monoclinic tetraboron carbide (B$_4$C) (Cm, monoclinic), Mn interstitial, μ$_i$ = μ$_i$(pure element) for every species by rev-vdW-DF2 with HSE06 band edges (remark: a lower state may be missing; not checked against measurements) => ΔH$_f$ (E$_F$ = E$_{VBM}$ + E$_g$/2) 3.83 eV, thermodynamically stable charge state at E$_F$ = E$_{VBM}$ + E$_g$/2 0.00 e
rhombohedral dibismuth tritelluride, Ru interstitial, best-case growth conditions for incorporation, μ_Ru = -0.34 eV with the elemental standard state as zero by r²SCAN+rVV10 with HSE06 band edges (remark: a lower state may be missing; not checked against measurements) => ΔH$_f$ (E$_F$ = E$_{VBM}$ + E$_g$/2) 1.97 eV
cubic S3 Se1 Zn4 (P$\bar{4}$3m, cubic), Ta incorporated on the Zn sublattice, ordered alloy, chemical potentials referenced to the elemental phases by r²SCAN with HSE06 band edges (remark: not checked against measurements) => ΔH$_f$ (E$_F$ = E$_{VBM}$ + E$_g$/2) 2.09 eV, thermodynamically stable charge state at E$_F$ = E$_{VBM}$ + E$_g$/2 1 e
cubic Al3 In1 P4 (P$\bar{4}$3m, cubic), Cr incorporated on the Al sublattice, ordered alloy, chemical potentials referenced to the elemental phases by r²SCAN with HSE06 band edges (remark: not checked against measurements) => ΔH$_f$ (E$_F$ = E$_{VBM}$ + E$_g$/2) 1.81 eV, thermodynamically stable charge state at E$_F$ = E$_{VBM}$ + E$_g$/2 0.00 e
GaAl3P4 (P-43m), interstitial B, an ordered alloy, with the pure elements as reservoirs by HSE06 (remark: a lower state may be missing; not checked against measurements) => ΔH$_f$ (E$_F$ = E$_{VBM}$ + E$_g$/2) 3.78 eV, thermodynamically stable charge state at E$_F$ = E$_{VBM}$ + E$_g$/2 1 e, formation energy at the VBM for charge state +3 1.80 eV, formation energy at the VBM for charge state +1 2.62 eV, formation energy at the VBM for charge state 0 4.35 eV, formation energy at the VBM for charge state -1 6.21 eV
zinc-blende GaSb (F-43m), interstitial K, with the pure elements as reservoirs by rev-vdW-DF2 with HSE06 band edges (remark: an unsure finite-size correction; a lower state may be missing; not checked against measurements) => ΔH$_f$ (E$_F$ = E$_{VBM}$ + E$_g$/2) 1.23 eV, thermodynamically stable charge state at E$_F$ = E$_{VBM}$ + E$_g$/2 1 e
zinc-blende ZnS, Ir incorporated on the Zn sublattice, μ$_i$ = μ$_i$(pure element) for every species by rev-vdW-DF2 with HSE06 band edges (remark: not checked against measurements) => ΔH$_f$ (E$_F$ = E$_{VBM}$ + E$_g$/2) 3.87 eV, thermodynamically stable charge state at E$_F$ = E$_{VBM}$ + E$_g$/2 0.00 e
cubic Sc2O3 (Ia-3), interstitial Au, with the pure elements as reservoirs by r²SCAN with HSE06 band edges (remark: a lower state may be missing; not checked against measurements) => ΔH$_f$ (E$_F$ = E$_{VBM}$ + E$_g$/2) 5.67 eV, thermodynamically stable charge state at E$_F$ = E$_{VBM}$ + E$_g$/2 1 e